Computed values

compound; symmetry; system; method; result
rhombohedral Fe9CoAl4; R-3m; -; r²SCAN; volume 12.1 Å³/atom
orthorhombic NbPt3; Pmmn; (021) facet; r2SCAN+rVV10; surface energy 2.53 J/m2